r2SCAN ΔSCF on r2SCAN+rVV10 geometries gives a Ta atom (bonded to 5 F and H) of intact adsorbed TaF5 on H-terminated Si(111) (one H per top-layer Si atom) (coverage 0.87 per nm²) (remark: not checked against measurements; less sure for a transition metal in a compound) an initial-state Ta 4f7/2 chemical shift referenced to Ta bonded to 5 F atoms in the free TaF₅ molecule of -0.71 eV.